Computed values

CrIr3 [Pmmn, orthorhombic], (001) surface plane, 9.3 Å thick layer | PBEsol+DMFT | largest lasting moment of a d shell in the paramagnet 1.129 μB | largest instantaneous moment of a d shell 2.353 μB | mass enhancement of the quasiparticles 1.341
K2MoCl4Br2 [C2/m] | PBEsol+DMFT | largest lasting moment of a d shell in the paramagnet 1.856 μB | largest instantaneous moment of a d shell 2.269 μB
MgMnSn [P4/nmm, tetragonal], As-on-Sn substitution, 1 in every 8 substituted | PBEsol+DMFT | largest lasting moment of a d shell in the paramagnet 3.459 μB | largest instantaneous moment of a d shell 3.608 μB
Cr4AgZnSe8 [I-4m2] | PBEsol+DMFT | largest lasting moment of a d shell in the paramagnet 3.282 μB | largest instantaneous moment of a d shell 3.497 μB